Simulation summary

Calculations on S trapped at a vacancy of Nb in NbAl3 in I4/mmm with r2SCAN meta-GGA (remark: not checked against measurements) yield a log10 of the vacancy-to-host-atom ratio at which half of the sulfur is trapped at 100 °C of -57.6, a log10 of the vacancy-to-host-atom ratio at which half of the sulfur is trapped at 400 °C of -32.3 and a log10 of the vacancy-to-host-atom ratio at which half of the sulfur is trapped at 800 °C of -20.6.